We ran harmonic transition-state theory on rev-vdW-DF2 on the elementary step Ru(CH3NC(CH3)NCH2)(ads) → Ru(ads) + CH3NC(CH3)NCH2(ads) on the Ru(10-11) surface (remark: this method missed its lab check on barriers; an earlier saddle may be higher) and found that its log10 of the rate constant of the forward reaction in s⁻¹ at 200 °C is 7.7, its log10 of the rate constant of the forward reaction in s⁻¹ at 300 °C is 8.5, its log10 of the rate constant of the forward reaction in s⁻¹ at 400 °C is 9.1 and its log10 of the reverse reaction rate per site in s⁻¹ at unit coverages and 300 °C is 4.8.
When the reaction Rh(acac)(cod)* → Rh(cod)* + acac* on Rh(111) precovered with 5.1 H per nm² (1.57 nm² cell, acac: acetylacetonate, cod: 1,5-cyclooctadiene) is calculated with harmonic transition-state theory on RPBE//rev-vdW-DF2 (remark: DFT didn't follow the whole path; an earlier saddle may be higher; may be too fast, as any rise to the separated fragments isn't counted; the reactant is unbound in this method, so this means little), the log10 of the rate constant of the forward reaction in s⁻¹ at 200 °C is 11.2, the log10 of the rate constant of the forward reaction in s⁻¹ at 300 °C is 11.7 and the log10 of the rate constant of the forward reaction in s⁻¹ at 400 °C is 12.0.